Computed values

Calculations on θ-CuAl₂ symmetric tilt grain boundary (101)[010] with substitutional Si on Cu sites (solute coverage 1.08 atoms/nm²) with RPBE (remark: not checked against measurements; a lower structure of the clean boundary exists; the solute's site lies off the boundary plane) yield a segregation energy from the same sort of site in bulk CuAl2 (negative if bound) (most stable site) of 0.09 eV.